Formula  Theory  Remark  Result
CuInO2(01-12)/AlGaN2(010) [wurtzite (10-10)]  r2SCAN+rVV10  -  ideal work of separation 1.38 J/m^2; shortest interatomic distance across the interface 1.90 Å; interface dipole Δ -0.18 eV
BaS3(101)/AlP(111)A  r2SCAN+rVV10  -  ideal work of separation 1.23 J/m^2; shortest interatomic distance across the interface 2.12 Å; interface dipole Δ -0.82 eV
Fm-3m PbTe(100) on I4/mmm Ba2ZrO4(001)  r2SCAN+rVV10  -  ideal work of separation 0.53 J/m^2; shortest interatomic distance across the interface 2.36 Å; interface dipole Δ 1.98 eV
Cmcm ZrSi2(001) on P42/mnm TiO2(100)  r2SCAN+rVV10  this method failed a lab check: work of separation  ideal work of separation 1.19 J/m^2
LaTe(100)/SrSn(111)  r2SCAN+rVV10  -  ideal work of separation 0.87 J/m^2; shortest interatomic distance across the interface 3.17 Å; junction contact potential -0.72 eV
Ru(0001)/PbWO4(001)  r2SCAN+rVV10  this method failed a lab check: a work of adhesion's change between two substrates  ideal work of separation 1.10 J/m^2; min(W_sep, 2γ_metal) 1.10 J/m^2; wetting angle θ 131 deg
RuO2(100)/SiGe(110)  r2SCAN+rVV10  this method failed a lab check: work of separation  ideal work of separation 2.63 J/m^2
Ag(111)/MgAl2O4(001)  r2SCAN+rVV10  this method failed a lab check: a work of adhesion's change between two substrates  ideal work of separation 0.63 J/m^2; min(W_sep, 2γ_metal) 0.63 J/m^2; wetting angle θ 120 deg
Cu2CdSiTe4(001)/Ca4P2O(001)  r2SCAN+rVV10  -  ideal work of separation 0.83 J/m^2; shortest interatomic distance across the interface 2.23 Å; interface dipole Δ 1.11 eV
PtCoO2(0001)/Ta3N5(001)  r2SCAN+rVV10  this method failed a lab check: work of separation  ideal work of separation 3.76 J/m^2
HoS(100)/CuBS2(110)  r2SCAN+rVV10  this method failed a lab check: work of separation  ideal work of separation 0.97 J/m^2
Pt(111)/Ti3SiC2(0001)  r2SCAN+rVV10  -  ideal work of separation 6.10 J/m^2; shortest interatomic distance across the interface 2.47 Å; junction contact potential 0.98 eV
R-3 La4Ti3O12(0001) on C2/c SnNb2O6(100)  r2SCAN+rVV10  -  ideal work of separation 0.80 J/m^2; shortest interatomic distance across the interface 2.04 Å; interface dipole Δ -0.50 eV
As2Te3(001)/hexagonal MoTe2(0001)  r2SCAN+rVV10  -  ideal work of separation 0.29 J/m^2; shortest interatomic distance across the interface 3.42 Å; interface dipole Δ 0.13 eV
PtSi(101)/InGaP2(112) [zincblende (110)]  r2SCAN+rVV10  this method failed a lab check: work of separation  ideal work of separation 1.68 J/m^2
Ir2Si(001)/LaPt2(110)  r2SCAN+rVV10  -  ideal work of separation 3.60 J/m^2; shortest interatomic distance across the interface 2.51 Å; junction contact potential 1.67 eV